DFT results

Formula & System & Method & Remark & Result \\
\hline
near-interface Zn vacancy with 2 added H in an amorphous HfO2/amorphous InGaZn4O7 stack & 2.2 Å into the a-InGaZn4O7 from interface 1 & HISS & one site in one model; a metastable level in HSE06; the passivant doesn't stay bonded at the defect; the defect moves or rebonds away from this site; includes a wider rearrangement of the stack; the same calculation in HSE06 missed its lab check & transition level above valence band of amorphous InGaZn4O7 (+3/+2) 2.02 eV; transition level above valence band of amorphous InGaZn4O7 (+2/0) 1.98 eV \\
an O vacancy with added 2 H near the interface of amorphous Al2O3 on amorphous InGaZn4O7 & 2.2 Å into the amorphous InGaZn4O7 from interface 1 & HISS & one site in one model; the passivant doesn't stay bonded at the defect; includes a wider rearrangement of the stack; the same calculation in HSE06 missed its lab check & transition level above valence band of amorphous InGaZn4O7 (+4/+2) 2.35 eV \\